Computed values

Formula & System & Theory & Remark & Result \\
\hline
F⁻ attack on a Si(OH)F₂-OSiH₃ cluster representing SiO₂ with Si–O bond rupture in aqueous medium & 3 extra explicit H2O, [etchant] = 1 M, associative pathway & ωB97M-V/SMD//B3LYP-D4 & this method missed its lab check & Gibbs free energy of the reactant complex relative to the separated reactants at 25 °C 11.1 kJ/mol; free-energy difference at 25 °C (first intermediate, an adduct, minus separated reactants) -15.6 kJ/mol; G_rel(TS2) at 25 °C (Si–O bond making, isolated reactants = 0) 11.7 kJ/mol; ΔG(IM2) relative to isolated reactants (adduct, T = 25 °C) 11.4 kJ/mol; TS3 Gibbs energy vs. free reactants (2 H transfers, 25 °C) 53.4 kJ/mol; ΔG(separated reactants → adduct IM3) at 25 °C 32.1 kJ/mol \\
aqueous cleavage of the Al-N bond of [Al(OH)3-NH2]⁻ (a cluster model of AlN in an alkali) by F⁻ & plus 3 explicit H2O, etchant conc. 1 M, route beginning with attachment of the incoming group to the metal & PBE0-D3(BJ)/SMD//B3LYP-D4 & this method missed its lab check; continuum solvation is poor at so high a charge; includes the metal's uptake of water; the metal may hold too few waters & Gibbs free energy of the reactant complex relative to the separated reactants at 25 °C -8.3 kJ/mol; Gibbs free energy of the first transition state (Al-F bond formation) relative to the separated reactants at 25 °C 39.5 kJ/mol; Gibbs free energy change from the separated reactants to the bond-intact intermediate bearing a new non-water ligand on the metal center at 25 °C -5.1 kJ/mol; free energy of the second transition state (Al–N bond breaking) relative to the isolated reactants at 25 °C 6.3 kJ/mol; Gibbs energy ΔG of the post-reactive complex relative to the reactants at infinite separation (25 °C) -11.4 kJ/mol \\
wet-etch step in which H₂SO₄ in water breaks the Si-O bond of the SiO₂ cluster model Si(OH)₃-OSiH₃ & 3 additional explicit water molecules, 1 M preassociated etchant, associative pathway & r²SCAN-D4/SMD//B3LYP-D4 & this method missed its lab check & Gibbs free energy of the reactant complex relative to the separated reactants at 25 °C 9.0 kJ/mol; ΔG(INT) vs. separated reactants (adduct, 25 °C) 61.3 kJ/mol; free energy of the second transition state (Si–O bond breaking) relative to the isolated reactants at 25 °C 66.5 kJ/mol; Gibbs energy ΔG of the post-reactive complex relative to the reactants at infinite separation (25 °C) 33.1 kJ/mol \\
breaking of the Si-C bond by H2O attack on Si(OH)₃-CH₃ (a molecular model of low-k organosilicate) in aqueous media & model with 3 extra explicit waters, reacting associatively in pure water & ωB97M-V/SMD//B3LYP-D4 & this method missed its lab check & Gibbs free energy of the reactant complex relative to the separated reactants at 25 °C 12.2 kJ/mol; ΔG(INT) vs. separated reactants (adduct, 25 °C) 114.9 kJ/mol; ΔG of TS2 vs. separated reactants (Si–C cleavage + H transfer, 25 °C) 207.9 kJ/mol; Gibbs energy ΔG of the post-reactive complex relative to the reactants at infinite separation (25 °C) -75.2 kJ/mol \\
the aqueous cleavage of the Si-O bond of SiF3-OSi(OH)3 (a cluster model of SiO2) by water (helped by ethylenediamine) & 3 further explicit waters, etchant at 1 mol/L, associative path & ωB97M-V/SMD//B3LYP-D4 & this method missed its lab check & Gibbs free energy of the reactant complex relative to the separated reactants at 25 °C -7.2 kJ/mol; Gibbs free energy of the first transition state (Si-O bond formation) relative to the separated reactants at 25 °C 4.2 kJ/mol; free-energy difference at 25 °C (first intermediate, an adduct, minus separated reactants) -10.1 kJ/mol; free energy at 25 °C of the second activated complex (2 hydrogen transfers) relative to the sum of the individual reactant free energies -1.0 kJ/mol; ΔG(IM2) relative to isolated reactants (adduct, T = 25 °C) -65.6 kJ/mol; free energy of the third transition state (Si–O bond forming, hydrogen transfer) with respect to the isolated reactants at 25 °C -29.4 kJ/mol \\
Si–Si bond rupture on H₂O attack in aqueous medium (silicon represented by the cluster Si(SiH₃)₂(OH)–SiH₃) & 1 further explicit water, in pure water, direct path with no adduct & r²SCAN-D4/SMD//B3LYP-D4 & this method missed its lab check & Gibbs free energy of the reactant complex relative to the separated reactants at 25 °C 8.2 kJ/mol; Gibbs energy of the transition state relative to the separated reactants (Si-O forms, Si-Si breaks and H transfer, 25 °C) 126.5 kJ/mol; Gibbs energy ΔG of the post-reactive complex relative to the reactants at infinite separation (25 °C) -63.5 kJ/mol \\
aqueous-phase reaction of HF₂⁻ with SiH₂(OH)-SiH₃ (Si cluster model) that breaks the Si-Si bond & 3 extra explicit H2O, [etchant] = 1 M, associative pathway & r²SCAN-D4/SMD//B3LYP-D4 & this method missed its lab check & Gibbs free energy of the reactant complex relative to the separated reactants at 25 °C 14.0 kJ/mol; Gibbs free energy of the first transition state (Si-F bond formation) relative to the separated reactants at 25 °C 48.8 kJ/mol; free-energy difference at 25 °C (first intermediate, an adduct, minus separated reactants) 29.5 kJ/mol; Gibbs free energy ΔG at 25 °C of the second transition state, in which the Si–Si bond breaks, referenced to infinitely separated reactants 56.0 kJ/mol; free energy of intermediate 2, with the bond cleaved and a new group on the centre, relative to the isolated reactants at 25 °C 46.5 kJ/mol; free energy of the H-transfer transition state TS3 relative to the isolated reactants at 25 °C 43.6 kJ/mol \\
Si-O bond breaking by OH⁻(aq) in SiO₂ modeled as a Si(OSiH₃)F₂-OSiH₃ cluster & 3 extra explicit H2O, [etchant] = 1 M, associative pathway & ωB97M-V/C-PCM//B3LYP-D4 & this method missed its lab check & Gibbs free energy of the reactant complex relative to the separated reactants at 25 °C 32.1 kJ/mol; activation free energy ΔG‡ from the isolated reactants to TS1 at 25 °C (H transfer with formation of the Si-O bond) 35.4 kJ/mol; ΔG(INT) vs. separated reactants (adduct, 25 °C) -56.2 kJ/mol; free energy of the second transition state (Si–O bond breaking) relative to the isolated reactants at 25 °C 7.0 kJ/mol; Gibbs energy ΔG of the post-reactive complex relative to the reactants at infinite separation (25 °C) -47.4 kJ/mol \\
Si-Ge cleavage by aqueous HO₂⁻ (O-O bond preserved) in a Si(GeH₃)(OH)₂-GeH₃ cluster representing SiGe & 3 extra explicit H2O, [etchant] = 1 M, associative pathway & ωB97M-V/C-PCM//B3LYP-D4 & this method missed its lab check & Gibbs free energy of the reactant complex relative to the separated reactants at 25 °C -22.8 kJ/mol; Gibbs free energy of the first transition state (Si-O bond formation) relative to the separated reactants at 25 °C 9.3 kJ/mol; free-energy difference at 25 °C (first intermediate, an adduct, minus separated reactants) -24.7 kJ/mol; free energy of the second transition state (Si–Ge bond breaking) relative to the isolated reactants at 25 °C -14.6 kJ/mol; free energy of intermediate 2, with the bond cleaved and a new group on the centre, relative to the isolated reactants at 25 °C -35.4 kJ/mol; free energy of the H-transfer transition state TS3 relative to the isolated reactants at 25 °C -20.7 kJ/mol \\
aqueous cleavage of the Ge-S bond of Ge(OH)3-SGeH3 (a cluster model of sulfur-passivated germanium) by water & model with 3 extra explicit waters, reacting associatively in pure water & PBE0-D3(BJ)/SMD//B3LYP-D4 & this method missed its lab check & Gibbs free energy of the reactant complex relative to the separated reactants at 25 °C 8.4 kJ/mol; ΔG‡(TS1) relative to separated reactants (Ge–O formation + 2 H transfers, 25 °C) 63.0 kJ/mol; ΔG(INT) vs. separated reactants (adduct, 25 °C) 66.6 kJ/mol; free energy of the second transition state (Ge–S bond breaking) relative to the isolated reactants at 25 °C 82.2 kJ/mol; Gibbs energy ΔG of the post-reactive complex relative to the reactants at infinite separation (25 °C) 32.6 kJ/mol \\
the aqueous cleavage of the Si-N bond of Si(OH)3-NH2 (a cluster model of silicon nitride) by HF with H3PO4 & 3 further explicit waters, etchant at 1 mol/L, its parts already together, associative path & LC-ωPBE-D3(BJ)/SMD//B3LYP-D4 & this method missed its lab check & Gibbs free energy of the reactant complex relative to the separated reactants at 25 °C -11.0 kJ/mol; activation free energy ΔG‡ from the isolated reactants to TS1 at 25 °C (H transfer with formation of the Si-F bond) 3.9 kJ/mol; ΔG(INT) vs. separated reactants (adduct, 25 °C) -47.4 kJ/mol; free energy of the second transition state (Si–N bond breaking) relative to the isolated reactants at 25 °C -15.8 kJ/mol; Gibbs energy ΔG of the post-reactive complex relative to the reactants at infinite separation (25 °C) -76.3 kJ/mol \\
attack of aqueous NH₂O⁻ that breaks the Si–Si bond of the Si cluster model SiH₃-SiH₃ & 3 further explicit waters, etchant at 1 mol/L & DLPNO-CCSD(T)/CBS//B3LYP-D4 plus ωB97M-V/SMD solvation & this method missed its lab check & Gibbs free energy of the reactant complex relative to the separated reactants at 25 °C 23.6 kJ/mol; Gibbs energy ΔG of the post-reactive complex relative to the reactants at infinite separation (25 °C) -74.9 kJ/mol \\
germanium Ge-Ge bond oxidation (aqueous, oxidizer H₂O₂, cluster model GeH(GeH₃)F-GeH₃) & explicit solvation by 3 extra waters, 1 molar etchant, oxidation in more than one elementary step & LC-ωPBE-D3(BJ)/SMD//B3LYP-D4 & this method missed its lab check & Gibbs free energy of the reactant complex relative to the separated reactants at 25 °C 28.3 kJ/mol; ΔG(INT) vs. separated reactants (adduct, 25 °C) 71.2 kJ/mol; Gibbs energy of the second transition state relative to the separated reactants (2 Ge-O bonds form, Ge-Ge breaks and O-O breaks, 25 °C) 154.2 kJ/mol; Gibbs energy ΔG of the post-reactive complex relative to the reactants at infinite separation (25 °C) -349.4 kJ/mol \\
hydrolysis of the Ti–O bond in the TiO₂ cluster model Ti(OH)₃-OTi(OH)₃ by H2O in aqueous solution & +3 explicit H2O, pure H2O, hydrolysis & PBE0-D3(BJ)/SMD//B3LYP-D4 & this method missed its lab check; includes the metal's uptake of water; the metal may hold too few waters; forms with a further bridge, which can be much lower, were left out & Gibbs free energy of the reactant complex relative to the separated reactants at 25 °C -4.2 kJ/mol; activation free energy ΔG‡ for breaking the Ti-O bond at 25 °C (referenced to infinitely separated reactants) 42.9 kJ/mol; Gibbs energy ΔG of the post-reactive complex relative to the reactants at infinite separation (25 °C) 27.2 kJ/mol \\
the aqueous oxidation of the Ge-Si bond of GeH2(SiH3)-SiH3 (a cluster model of SiGe) by H2O2 with H3O⁺ & 3 further explicit waters, etchant at 1 mol/L, its parts already together, one-step oxidation & ωB97M-V/C-PCM//B3LYP-D4 & this method missed its lab check & Gibbs free energy of the reactant complex relative to the separated reactants at 25 °C 37.0 kJ/mol; Gibbs energy ΔG of the post-reactive complex relative to the reactants at infinite separation (25 °C) -404.0 kJ/mol \\
aqueous-phase rupture of the Si–O linkage in Si(OSiH₃)₂(OH)-OSiH₃, a cluster mimicking SiO₂, by OH⁻ in the presence of N(CH₃)₄⁺ & 3 additional explicit water molecules, 1 M preassociated etchant, associative pathway & ωB97M-V/SMD//B3LYP-D4 & this method missed its lab check & Gibbs free energy of the reactant complex relative to the separated reactants at 25 °C -26.7 kJ/mol; activation free energy ΔG‡ from the isolated reactants to TS1 at 25 °C (H transfer with formation of the Si-O bond) 37.3 kJ/mol; ΔG(INT) vs. separated reactants (adduct, 25 °C) -9.9 kJ/mol; free energy of the second transition state (Si–O bond breaking) relative to the isolated reactants at 25 °C 14.2 kJ/mol; Gibbs energy ΔG of the post-reactive complex relative to the reactants at infinite separation (25 °C) -15.6 kJ/mol \\
aqueous cleavage of the Si-O bond of Si(CH3)3-OSiH3 (a cluster model of a low-k organosilicate) by water (helped by acetic acid) & 1 M etchant, +3 explicit H2O, direct reaction, no adduct formed & ωB97M-V/C-PCM//B3LYP-D4 & this method missed its lab check & Gibbs free energy of the reactant complex relative to the separated reactants at 25 °C 31.7 kJ/mol; Gibbs energy of the transition state relative to the separated reactants (Si-O forms, Si-O breaks and H transfer, 25 °C) 113.1 kJ/mol; Gibbs energy ΔG of the post-reactive complex relative to the reactants at infinite separation (25 °C) 42.8 kJ/mol \\
aqueous cleavage of the In-O bond of In(OH)2(H2O)-OZn(OH)(H2O)2 (a cluster model of an oxide of In, Ga, Zn or Sn, such as IGZO or ITO) by OH⁻ & explicit solvation by 3 extra waters, 1 molar etchant, hydrolytic mechanism & PBE0-D3(BJ)/SMD//B3LYP-D4 & this method missed its lab check; includes the metal's uptake of water; the metal may hold too few waters; forms with a further bridge, which can be much lower, were left out & Gibbs free energy of the reactant complex relative to the separated reactants at 25 °C -32.8 kJ/mol; activation free energy ΔG‡ for breaking the In-O bond at 25 °C (referenced to infinitely separated reactants) 1.5 kJ/mol; Gibbs energy ΔG of the post-reactive complex relative to the reactants at infinite separation (25 °C) -17.2 kJ/mol \\
In-As bond breaking by OH⁻(aq) in InAs modeled as an In(OH)₂(H₂O)-AsH₂ cluster & explicit solvation by 3 extra waters, 1 molar etchant, hydrolytic mechanism & r²SCAN-D4/SMD//B3LYP-D4 & this method missed its lab check; includes the metal's uptake of water; the metal may hold too few waters & Gibbs free energy of the reactant complex relative to the separated reactants at 25 °C -42.3 kJ/mol; Gibbs energy of the intermediate relative to the separated reactants (with the bond broken and no new group other than water on the metal, 25 °C) 55.2 kJ/mol; Gibbs energy ΔG of transition state 2 (transfer of hydrogen) relative to the infinitely separated reactants at 25 °C 57.1 kJ/mol; Gibbs energy ΔG of the post-reactive complex relative to the reactants at infinite separation (25 °C) 11.0 kJ/mol \\
cleavage of the Si–H bond in the SiGe cluster model SiH(GeH₃)₂-H by aqueous F⁻ & 3 extra explicit H2O, [etchant] = 1 M, associative pathway & ωB97M-V/SMD//B3LYP-D4 & this method missed its lab check & Gibbs free energy of the reactant complex relative to the separated reactants at 25 °C 34.4 kJ/mol; Gibbs free energy of the first transition state (Si-F bond formation) relative to the separated reactants at 25 °C 53.5 kJ/mol; ΔG(INT) vs. separated reactants (adduct, 25 °C) 46.5 kJ/mol; free energy of the second transition state (Si–H bond breaking and hydrogen transfer) with respect to the isolated reactants at 25 °C 122.3 kJ/mol; Gibbs energy ΔG of the post-reactive complex relative to the reactants at infinite separation (25 °C) -18.2 kJ/mol \\
splitting of the SiH-Si bond by OH⁻ beneath the dimer of a water-solvated nine-atom Si(100) cage with dangling bonds saturated by hydrogen & 3 extra explicit H2O, [etchant] = 1 M, associative pathway & LC-ωPBE-D3(BJ)/SMD//B3LYP-D4 & this method missed its lab check & Gibbs free energy of the reactant complex relative to the separated reactants at 25 °C 32.0 kJ/mol; Gibbs free energy of the first transition state (Si-O bond formation) relative to the separated reactants at 25 °C 57.7 kJ/mol; free-energy difference at 25 °C (first intermediate, an adduct, minus separated reactants) 46.1 kJ/mol; Gibbs free energy ΔG at 25 °C of the second transition state, in which the Si–Si bond breaks, referenced to infinitely separated reactants 70.8 kJ/mol; free energy of intermediate 2, with the bond cleaved and a new group on the centre, relative to the isolated reactants at 25 °C 50.5 kJ/mol; free energy of the H-transfer transition state TS3 relative to the isolated reactants at 25 °C 51.9 kJ/mol \\
F⁻ attack on a Ga(OH)₂(H₂O)-NHGa(OH)₂(H₂O) cluster representing GaN with Ga–N bond rupture in aqueous medium & plus 3 explicit H2O, etchant conc. 1 M, route beginning with attachment of the incoming group to the metal & r²SCAN-D4/SMD//B3LYP-D4 & this method missed its lab check; includes the metal's uptake of water; the metal may hold too few waters; forms with a further bridge, which can be much lower, were left out & Gibbs free energy of the reactant complex relative to the separated reactants at 25 °C -5.7 kJ/mol; Gibbs free energy of the first transition state (Ga-F bond formation) relative to the separated reactants at 25 °C 17.9 kJ/mol; Gibbs free energy change from the separated reactants to the bond-intact intermediate bearing a new non-water ligand on the metal center at 25 °C -19.6 kJ/mol; free energy of the second transition state (Ga–N bond breaking) relative to the isolated reactants at 25 °C 30.3 kJ/mol; Gibbs energy ΔG of the post-reactive complex relative to the reactants at infinite separation (25 °C) -29.8 kJ/mol \\
the aqueous cleavage of the Si-C bond of SiF3-CH3 (a cluster model of a low-k organosilicate) by OH⁻ & no further explicit waters, etchant at 1 mol/L, associative path & ωB97M-V/SMD//B3LYP-D4 & this method missed its lab check; with so few waters the separated reactants lie too high, so the etchant seems too reactive & Gibbs free energy of the reactant complex relative to the separated reactants at 25 °C 18.4 kJ/mol; Gibbs free energy of the first transition state (Si-O bond formation) relative to the separated reactants at 25 °C 24.1 kJ/mol; ΔG(INT) vs. separated reactants (adduct, 25 °C) -100.0 kJ/mol; ΔG of TS2 vs. separated reactants (Si–C cleavage + H transfer, 25 °C) 52.4 kJ/mol; Gibbs energy ΔG of the post-reactive complex relative to the reactants at infinite separation (25 °C) -159.5 kJ/mol \\
H₃PO₄-facilitated water attack on cluster-modeled SiO₂ (Si(OH)F₂-OSi(OH)₃) with Si-O bond rupture in an aqueous medium & 3 extra explicit H2O, [etchant] = 1 M, associative pathway & ωB97M-V/SMD//B3LYP-D4 & this method missed its lab check & Gibbs free energy of the reactant complex relative to the separated reactants at 25 °C 8.1 kJ/mol; Gibbs free energy of the first transition state (Si-O bond formation) relative to the separated reactants at 25 °C 31.2 kJ/mol; free-energy difference at 25 °C (first intermediate, an adduct, minus separated reactants) 17.3 kJ/mol; Gibbs energy ΔG of transition state 2 (transfer of hydrogen) relative to the infinitely separated reactants at 25 °C 29.7 kJ/mol; ΔG(IM2) relative to isolated reactants (adduct, T = 25 °C) 29.5 kJ/mol; ΔG(separated reactants → adduct IM3) at 25 °C 49.0 kJ/mol \\